With transition-state theory on optB88-vdW//r2SCAN+rVV10, we obtain for the reaction AlMe2(OiPr) → AlMe(OiPr)* + Me* (AlMe2(OiPr) = isopropoxodimethylaluminium) at a full inhibitor layer of acetylacetone (enol) (bound by Hacac → C5H7O2* + ½ H2; 2.5 per nm²), less one molecule per cell, on bare Ru(0001) surface (1.57 nm² cell, gas at 10 Pa) (remark: not checked against measurements; other bonds change too; with estimated vibrations) a log10 of the net rate per site in s⁻¹, ignoring competing reactions (150 °C) of 4.4, a log10 of the net rate per site in s⁻¹, ignoring competing reactions (250 °C) of 4.3 and a log10 of the net rate per site in s⁻¹, ignoring competing reactions (350 °C) of 4.3.
Calculations on HI* dissociation into H* and I* on O-covered Mo(110) (10.7 O atoms nm⁻²) (1.12 nm² cell) with r2SCAN+rVV10//rev-vdW-DF2 (remark: the same calculation in rev-vdW-DF2 missed its lab check on clean surfaces' barriers; the layer has a lower arrangement that the search missed; the saddle is mainly another motion than the bond's breaking; the clean surface's value is doubtful) yield an energy of the transition state less that on the clean surface, both relative to the gas of 0.37 eV.
With DFT-PBEsol, we obtain for Hf0.5Zr0.5O2 in the tetragonal P42/nmc structure with Tb replacing 12.5% of the cations, charge-balanced by vacancies on 3.12% of the O sites (stress-free, one quasi-random Hf14Zr14Tb4O62 cell) (remark: not checked against measurements; the tetragonal cell is distorted, and is tetragonal only on average; nearer to cubic than to tetragonal) a shortest edge of the pseudocubic cell of 5.111 Å, a middle edge of the pseudocubic cell of 5.121 Å and a longest edge of the pseudocubic cell of 5.127 Å.
Calculations on Si-alloyed anatase TiO2 with 3 Si on the Ti sublattice per 8 formula units (one quasi-random cell, stress-free, space group P2) with DFT-PBEsol (remark: not checked against measurements) yield a calculated band gap of 2.0 eV.
Calculations on the gas-phase reaction [Rh(CO)4]2 → 2 Rh(CO)4 with r2SCAN-D4//PBE0-D3(BJ) (remark: not checked against measurements; the dimer is a loose pair) yield a dissociation enthalpy at 298 K of 161.1 kJ/mol.
Calculations on a Zn atom (neighbours O at 1.89, 1.91, 1.96 and 2.13 Å; nearest metal Zn at 2.74 Å; 2.26 Å from the defect) at interstitial H (charge +1; as a hydroxyl; nearest metals Zn at 2.2 Å, Zn at 2.3 Å, Zn at 2.4 Å, In at 2.8 Å and In at 2.9 Å) in amorphous In-Ga-Zn-O (In:Ga:Zn = 5:1:6) with HSE06 ΔSCF on r2SCAN geometries (remark: not checked against measurements; a learned potential made the glass; without the cell's charged background, about 0.2 eV higher per unit of positive charge) yield a core-level Zn 2p binding-energy shift (relative to its element's mean in the defect-free film) of 0.14 eV.
With rev-vdW-DF2, we obtain for As-for-Sn substitution in a freestanding 1T-phase SnS2 monolayer (remark: a lower bound, as the guest's own compounds aren't counted; not checked against measurements) a formation energy when neutral (Sn-rich, with As from solid As) of 1.65 eV and a formation energy when neutral (S-rich, with As from solid As) of 0.54 eV.
With rev-vdW-DF2, we obtain for the band of the scissor of PH2 bonded to Si (one mode per cell) at the reacting site after the step PH3(g) → PH2* + H* (at the two atoms of one dimer (bare Si and bare C)) on pristine Si(001)(2×1) (2.4 nm² cell) (remark: the product may have lower forms) a harmonic wavenumber of 1043 cm-1.
Calculations on the reaction PtCl2(CO)2(g) + H2(g) → Pt(s) + 2 CO(g) + 2 HCl(g) with CCSD(T) with measured sublimation enthalpies yield a reaction enthalpy at 298 K of 0.20 eV.
With ωB97M-V/SMD//B3LYP-D4, we obtain for the aqueous cleavage of the Hf-O bond of Hf(OH)3-OZr(OH)3 (a cluster model of doped or mixed HfO2) by HF2⁻ (3 further explicit waters, etchant at 1 mol/L, a path on which the metal first binds the new group) (remark: this method missed its lab check; includes the metal's uptake of water; the metal may hold too few waters; forms with a further bridge, which can be much lower, were left out) a Gibbs energy of the third intermediate relative to the separated reactants (with the bond whole and a new group other than water on the metal, 25 °C) of -139.5 kJ/mol, a Gibbs energy of the fourth transition state relative to the separated reactants (Hf-O breaks, 25 °C) of -84.7 kJ/mol and a Gibbs energy of the product complex relative to the separated reactants (25 °C) of -123.3 kJ/mol.
Calculations on β-Ga2O3:Ti (C2/m, [Ti] = 9.5×10²⁰ cm⁻³, on 2.5% of Ga sites) (periodic array of neutral dopants, site beside 6 O, at the undoped r2SCAN lattice, no spin-orbit coupling) with DFT-r2SCAN (remark: not checked against measurements; dopant states pin the Fermi level, so the carrier count is an estimate) yield a mean energy of the lowest majority-spin Ti d level in the conduction band (above the valence band edge) of 3.37 eV, a bottom of the lowest majority-spin Ti d level in the conduction band (above the valence band edge) of 3.36 eV, a top of the lowest majority-spin Ti d level in the conduction band (above the valence band edge) of 3.37 eV, a filling of the lowest majority-spin Ti d level in the conduction band of 93 % and a share on Ti of the lowest majority-spin Ti d level in the conduction band of 88 %.
With PBE0-D3(BJ) on r2SCAN+rVV10 geometries, we obtain for the reaction Si-O + H2O → Si-OH + H-O of one molecule with one Si-O bond in a-HfSiO4 (lowest found in a search over such bonds) (remark: the same calculation in r2SCAN+rVV10 missed its lab check on reaction energies; a learned potential made the glass; the search is unsure in glasses with a metal) a reaction energy (from the free gas and the empty glass, negative if favourable) of -0.96 eV.
Calculations on an In atom (with a share of the trapped electrons; neighbours O at 2.00, 2.25 and 2.39 Å; nearest metal In at 2.85 Å; 1.54 Å from the defect) at an O vacancy (charge 0; the missing O was bonded to 2 In, 1 Ga and 1 Zn; nearest metals In at 1.5 Å, In at 1.7 Å, Ga at 2.3 Å, Zn at 2.9 Å and Ga at 3.4 Å) in amorphous In-Ga-Zn-O (In:Ga:Zn = 3:1:2) with DFT-r2SCAN (remark: a learned potential made the glass; includes a lasting rearrangement of the glass) yield a gain of s electrons in the atom's sphere (relative to the same atom without the defect) of 0.19.
Calculations on the decomposition of surface-bound CH3Cl to surface-bound CH3 and chlorine adatom on Ni(111) with optB88-vdW//rev-vdW-DF2 (remark: not checked against measurements) yield a reaction energy (each species adsorbed separately) of -1.35 eV.
Calculations on the reaction PH3 → PH2* + H* on H/Ge(100)-(2×1) at one H per dimer atom (1.28 nm² cell) with optB88-vdW//r2SCAN+rVV10 (remark: r2SCAN+rVV10 missed its lab check on barriers) yield an activation barrier (from the adsorbed state) of 1.21 eV and a transition-state energy (relative to the separated reactants) of 0.94 eV.
With PBEsol ΔSCF on r2SCAN+rVV10 geometries, we obtain for an S atom (in SH; bonded to H, and to 2 Zn of the surface) of reacted H2S (split into SH (on Zn) and H (on O)) on clean a-InGaZnO4 slab (coverage 0.86 per nm²) (remark: its lab check passed, but had no case like this; one small patch, and a learned potential made the glass; other products may be lower) a core-level S 2p3/2 binding energy (from the vacuum level of the adsorbate-free surface, calibrated to one measured line) of 168.64 eV.
Calculations on O substituting for C complexed with an O interstitial defect in 4H-silicon carbide (P6_3mc) (4H polytype, charge 0, C1 but nearly Cs symmetry, local vibrational mode: the 3rd highest of 3, mostly of atoms other than the defect's O and O, in a phonon gap) with HSE06 at r2SCAN's lattice (remark: its lab check passed, but had no case like this) yield a harmonic wavenumber of 651 cm-1.
Calculations on a surface Al atom (bonded to 6 Ru and 3 Al, and to C and Mo of the adsorbate; level with the adsorbate-free surface's top heavy atom; one of 2 alike) beside intact adsorbed Mo(CO)6 on clean RuAl(110) (coverage 1.00 per nm²) with RPBE ΔSCF on r2SCAN+rVV10 geometries (remark: its lab check passed, but had no case like this; its calibration, in a metal, may not carry over; at best metastable, as a reacted form is lower) yield a core-level Al 2p3/2 binding energy (from the Fermi level, calibrated to one measured line) of 72.20 eV.
With PBEsol ΔSCF on r2SCAN+rVV10 geometries, we obtain for a Cl atom (no bond to the surface; accepting 4 H bonds from O) of reacted SiMe2Cl2 (split into C2H6ClSi (on O) and Cl (with no bond to the surface)) on amorphous Al2O3 with 7.2 OH groups/nm² (coverage 0.90 per nm²) (remark: its lab check passed, but had no case like this; one small patch, and a learned potential made the glass; the surface is metastable, as it has a lower form; other products may be lower) a core-level Cl 2p3/2 binding energy (from the vacuum level of the adsorbate-free surface, calibrated to one measured line) of 203.10 eV.
With PBE0-D3(BJ), we obtain for gaseous Zn(C2H5)(dmap) (dmap: 1-dimethylamino-2-propoxide) a dipole moment of 3.77 D, a HOMO energy of -6.62 eV, a calculated HOMO-LUMO gap of 6.25 eV, a zero-point energy of 622.0 kJ/mol and a standard entropy at 298 K of 481 J/(mol K).
With PBEsol on r2SCAN+rVV10 geometries, we obtain for rutile TiO2 with 1 La for Ti and 1 P for Ti in 8 formula units (lowest arrangement found, stress-free, space group P1, the ideal rutile cell's axes a ≤ b) (remark: not checked against measurements; the rutile cell is partly reconstructed) a mean Born effective charge of La along a of 4.13 e, a mean Born effective charge of La along b of 4.52 e, a mean Born effective charge of La along c of 4.61 e, a mean Born effective charge of Ti along a of 4.62 e, a mean Born effective charge of Ti along b of 5.24 e and a mean Born effective charge of Ti along c of 5.94 e.
Calculations on interstitial Hf in monoclinic hafnium oxide (net spin 1 μB at charge +3 and 0 μB at charge +2) with DFT-HSE06 yield a transition level above valence band (+3/+2) of 3.94 eV and a transition level below conduction band (+3/+2) of 1.77 eV.
With RPBE at r2SCAN's lattice, we obtain for C on Si's site next to Ti on Si's site in beta-Si3N4 (P63/m) (charge +1, C1 symmetry) a mean distance from C to 3 N neighbours (for the defect's C) of 1.381 Å.
Calculations on the reaction Co(acac)* + H* → Co* + Hacac* on Al/Co-terminated CoAl(110) (Hacac: acetylacetone (enol), acac: acetylacetonate) with RPBE//rev-vdW-DF2 (remark: the program warned about an electronic state; may include the slab's own magnetism; only an estimate, as no saddle converged) yield an activation barrier from the separately adsorbed reactants of 1.61 eV.
Calculations on a Zn atom (bonded to 4 O at 1.94 to 2.01 Å) in amorphous In-Ga-Zn-O (In:Ga:Zn = 1:3:2) (defect-free, quenched sample 4) with HSE06 on r2SCAN geometries (remark: such values missed their lab check; a learned potential made the glass) yield a quadrupole coupling C_Q of ⁶⁷Zn of -12.7 MHz.
Calculations on a Zn atom (bonded to 4 O; 3.42 Å from the defect) at an O vacancy holding one H (charge +1; as H on metal; the missing O was bonded to 1 In, 1 Ga and 2 Zn; nearest metals Ga at 1.9 Å, Zn at 2.0 Å, In at 2.5 Å, Zn at 2.6 Å and Zn at 3.3 Å) in amorphous In-Ga-Zn-O (In:Ga:Zn = 1:1:4) with DFT-r2SCAN (remark: not checked against measurements; a learned potential made the glass; without the cell's charged background, about 0.2 eV higher per unit of positive charge; with the core hole its sign may differ) yield an initial-state Zn 1s binding-energy shift (relative to its element's mean in the defect-free film) of 0.23 eV and an initial-state Zn 1s binding-energy shift (relative to the same atom without the defect) of 0.09 eV.
With DFT-r2SCAN, we obtain for Li substituting for Ga complexed with a Li interstitial defect in GaN (gallium nitride) (charge -1, Cs symmetry, local vibrational mode: the 5th highest of 9 found about its light atoms, in a phonon gap) (remark: further local modes may be missing) a share of the mode's kinetic energy (on the defect's Li with the longer distance to its nearest N) of 0.42, a share of the mode's kinetic energy (on an N 2.07 Å from the defect's Li) of 0.14, a share of the mode's kinetic energy (on an N 2.06 Å from the defect's Li) of 0.12, a share of the mode's kinetic energy (on a Ga 2.32 Å from the defect's Li) of 0.05, a share of the mode's kinetic energy (on a Ga 2.33 Å from the defect's Li) of 0.05 and a share of the mode's kinetic energy (on an N 2.36 Å from the defect's Li) of 0.02.
With r2SCAN+rVV10, we obtain for Ba-doped SrTiO3 perovskite (4 Ba replacing Sr per 8 f.u.) (one quasi-random cell, (001) film at -1% biaxial strain, space group P42mc) (remark: not checked against measurements; for one orientation of the dopants) a calculated band gap of 2.3 eV.
With binary-encounter-Bethe (BEB) theory on Hartree-Fock orbitals with an ωB97M-V threshold, we obtain for gaseous GeMeEt (name: ethyl(methyl)germanium) (remark: not checked against measurements) an electron-impact ionization rate coefficient (Maxwellian electrons, kT = 2 eV) of 7e-16 m³/s, an electron-impact ionization rate coefficient (Maxwellian electrons, kT = 3 eV) of 4.2e-15 m³/s, an electron-impact ionization rate coefficient (Maxwellian electrons, kT = 5 eV) of 2.2e-14 m³/s and an electron-impact ionization rate coefficient (Maxwellian electrons, kT = 10 eV) of 9.9e-14 m³/s.
Calculations on Si-terminated Mo5Si3(110) with an adlayer of CN (1.01 nm² cell) with optB88-vdW//rev-vdW-DF2 (remark: not checked against measurements) yield a mean formation energy per adsorbate (1.0 per nm², against CH4(g), NH3(g) and H2(g)) of 1.79 eV, a mean formation energy per adsorbate (3.0 per nm², against CH4(g), NH3(g) and H2(g)) of 1.88 eV, a mean formation energy per adsorbate (5.0 per nm², against CH4(g), NH3(g) and H2(g)) of 2.21 eV, a mean formation energy per adsorbate (6.0 per nm², against CH4(g), NH3(g) and H2(g)) of 2.32 eV and a mean formation energy per adsorbate (7.0 per nm², against CH4(g), NH3(g) and H2(g)) of 2.41 eV.
With ωB97M-V without VV10//ωB97X-D3(BJ), we obtain for gaseous ZnCpCl (name: chloro(cyclopentadienyl)zinc) (remark: not checked against measurements) a mean static electronic polarizability of 13.2 Å³.
With r2SCAN+rVV10, we obtain for initially bare InP(110), after adsorbing 16.3 F per nm² (1.47 nm² cell) (remark: a rebuilt layer, which a real surface needn't reach) a number of broken back bonds in the cell of 8.